| Crystal | Case | Functional | Remark | Result |
|---|---|---|---|---|
| the reaction Co(iPr-amd)* + O* → Co* + CH3CH(CH3)NC(CH3)(O)NCH(CH3)CH3* on Co(0001) | iPr-amd: N,N'-diisopropylacetamidinate | r2SCAN+rVV10//rev-vdW-DF2 | this method puts whole depositions too far uphill | reaction energy relative to isolated adsorbed species, without coadsorbate interactions 1.07 eV |
| a-In–Ga–Zn–O with cation ratio In:Ga:Zn = 2:1:1 | O atom (neighbours Ga at 1.83 Å (which has 4 O), Zn at 1.90 Å (4 O), In at 2.18 Å (3 O); 2.27 Å from the defect) at an O vacancy holding one H (charge -1; as H on metal; the missing O was bonded to 1 In and 2 Ga; nearest metals Ga at 1.9 Å, Ga at 2.0 Å, In at 2.3 Å, In at 3.0 Å and Zn at 3.5 Å) | r²SCAN | such values missed their lab check; a learned potential made the glass; it may ionize in a larger cell; metals trap two of the electrons, and in HSE06 such forms are almost never as stable as charge +1; the sign means little, as η is near 1 | C_Q(¹⁷O) 3.53 MHz; EFG asymmetry parameter η 0.87 |
| m-ZrO<sub>2</sub> | defect pair of a N-on-O substitution and a Sr-on-Zr substitution, charge +2, spin 1/2, on the O site with 3 Zr at a mean 2.09 Å, about C1 symmetry, nucleus: N with 2 O at 1.34 to 1.36 Å and 2 Zr at 2.41 to 2.63 Å, part of the defect and with the most spin | HSE06 | - | ¹⁴N A-tensor eigenvalue of smallest magnitude 0.25 MHz; ¹⁴N principal hyperfine coupling constant (middle by magnitude) 1.80 MHz; largest-magnitude principal value of the ¹⁴N hyperfine tensor 121 MHz; part of the ¹⁴N hyperfine constant a<sub>iso</sub> due to core-electron spin polarization -39.6 MHz |
| reduction [As(C<sub>2</sub>O<sub>4</sub>)(OH)<sub>4</sub>]⁻ + 2 H⁺ + 2 e⁻ → [As(C<sub>2</sub>O<sub>4</sub>)(OH)<sub>2</sub>]⁻ + 2 H<sub>2</sub>O in aqueous solution | ligand, in any protonation state: oxalate | ωB97M-V/SMD//B3LYP-D4 with no outer waters | this method missed its lab check; the method's mean absolute error on like measurements is 0.49 V | standard reduction potential vs. SHE 0.54 V |